Formula & Symmetry & Theory & Result \\
\hline
FeMn$_{2}$Zn & Pmm2 & r2SCAN+SOC & magnetocrystalline anisotropy constant 1.18 MJ/m³; magnetocrystalline anisotropy (MCA) 0.13 meV per magnetic atom \\
Sr6Ag2O & P21/c & DFT (r2SCAN) & shortest Sr–O distance 2.58 Å; shortest Sr–Ag distance 3.22 Å \\
GaTa$_{4}$Zn & P4/mcc & DFT (r2SCAN) & density of states at the Fermi energy including spin-orbit interaction 0.59 per eV per atom \\
In$_{4}$IrRhSr$_{2}$ & Amm2 & DFT (r2SCAN) & mean atomic volume 24.2 Å³/atom \\